Simulation summary

## TiN (titanium(III) nitride) (space group Fm3̄m, cubic), under uniaxial tension along [221], all other stress components relaxed
PBEsol results
true tensile stress (at 1% tensile strain): 4.53 GPa
true tensile stress (at 2.5% tensile strain): 11.0 GPa
true tensile stress (at 5% tensile strain): 21.1 GPa
true tensile stress (at 7.5% tensile strain): 30.3 GPa
true tensile stress (at 10% tensile strain): 38.4 GPa
true tensile stress (at 12.5% tensile strain): 45.2 GPa

## methylated amorphous SiO2 (a model of SiOCH), with 2.8 Si-CH3 and 1.4 OH per nm², reaction O-H* + Mo(C6H6)2 → O-Mo(C6H6)(C6H6·H)*, 1.45 nm² cell
r²SCAN+rVV10 results
remark: not checked against measurements; a structure isn't fully relaxed; one patch of a glass that a learned potential made; the slab may have a lower form
reaction energy (from the separated reactants to the adsorbed products): -0.50 eV